Simulation summary

## YAlC [No. 63]
rev-vdW-DF2 results
volume: 16.2 Å³ per atom